r²SCAN predicts that N on O's site with added H near the interface of amorphous SiO2 on amorphous InGaZnO4 (model 2) (1.5 Å into the amorphous InGaZnO4 from interface 1) (remark: one site in one model; not checked against measurements) has an Eb(H) at constant q = 0 (vs. free H atom, Eb > 0 means bound) of 4.63 eV, an energy released on binding a free H atom, with the Fermi level at mid-gap of amorphous InGaZnO4 of 4.43 eV and a H binding energy with EF at the conduction band edge of a-InGaZnO4 (free-atom reference, positive = bound) of 4.63 eV.

HSE06 gives a missing gallium atom with added H near the interface of amorphous Al2O3 on amorphous InGaZnO4 (in the amorphous InGaZnO4, 2.2 Å away from interface 1) (remark: one site in one model; includes a wider rearrangement of the stack; the passivant doesn't stay bonded at the defect; its depth differs with its charge; not checked against measurements) an Eb(H) at constant q = +3 (vs. free H atom, Eb > 0 means bound) of 3.95 eV, an Eb(H) at constant q = +2 (vs. free H atom, Eb > 0 means bound) of 4.99 eV, an Eb(H) at constant q = +1 (vs. free H atom, Eb > 0 means bound) of 4.24 eV and an energy released on binding a free H atom, with the Fermi level at mid-gap of amorphous InGaZnO4 of 4.61 eV.

HSE06 predicts that N on O's site with added H near the interface of amorphous Al2O3 on bixbyite In2O3(001) (7.2 Å into the bixbyite In2O3 from interface 1) (remark: one site in one model; includes a wider rearrangement of the stack; the passivant doesn't stay bonded at the defect; an unsure charge correction; not checked against measurements) has a hydrogen binding energy relative to the gas-phase atom (Fermi level at the valence-band maximum of In2O3 in the bixbyite structure, positive if favourable) of 5.05 eV.

r²SCAN gives Mg_In + H near the interface of amorphous Al2O3 on amorphous In3GaZn2O8 (in the amorphous In3GaZn2O8, 2.4 Å away from interface 1) (remark: one site in one model; not checked against measurements) an Eb(H) at constant q = 0 (vs. free H atom, Eb > 0 means bound) of 5.04 eV, an energy released on binding a free H atom, with the Fermi level at mid-gap of amorphous In3GaZn2O8 of 4.74 eV and a H binding energy with EF at the conduction band edge of a-In3GaZn2O8 (free-atom reference, positive = bound) of 4.15 eV.